Simulation summary

Crystal, Symmetry, Case, Method, ΔHf [eV per atom]
BN1−xPx (x = 0.031), F-43m, random substitutional alloy, r²SCAN, -1.2